Calculated properties

Q: What does the study of a defect in DD-RSH-CAM (with r2SCAN+rVV10's lattice and size correction) give for a F monovacancy (V_F) in (N2Se2S)(CF3SO3) (P2_1/c)?
A: The separation of the deepest V_F level from E_V or E_C, whichever is closer (DD-RSH-CAM) is 0.49 eV and the donor level below the CBM (DD-RSH-CAM) is 2.67 eV.